Computed values

Crystal  Space group  System  Theory  Remark  Calculated smallest direct gap [eV]
RhMnZrGe  F-43m, No. 216  lattice parameters set to TiMnRhGe values  BEEF-vdW  -  0.311
PtSn2TiSe8  P2/m, No. 10  lattice parameters set to ZrSn2PtSe8 values  r²SCAN+D3(BJ)  -  0.294
C34H44  P-1, No. 2  under 3 GPa  HSE06+D3  -  1.941
Sn3Pb3S4Se2  P3m1, No. 156  -3% [11-20] uniaxial strain, lateral dimensions fixed  MS0  doubtful: the gap is so narrow that the bands may be crossed or inverted  0.196